PBEsol+D3(BJ) predicts that Al substituting for Ga (site 3 of 3) in a sheet of InGa3Se4 (1 in 12) has a valence band maximum below the vacuum level of 5.86 eV.

SevenNet-l3i5 (machine-learned potential) predicts that the point defect Ir_{Ge} in MnCoGe in P63/mmc, no. 194 (1 in 12) has a substitution energy of 0.96 eV.

r2SCAN+SOC predicts that the (100) surface of BaMgAg in P4/nmm (4.7 Å film) (remark: doubtful: this method may have relaxed the cell to another structure than the given one) has a density of electronic states g(E) within roughly 0.2 eV on either side of the Fermi level of 0.869 states/eV per atom.

MACE-MPA-0 (machine-learned potential) predicts that VMoMn2Co12 in Imm2, no. 44 has an atomic volume of 11.3 Å³/atom.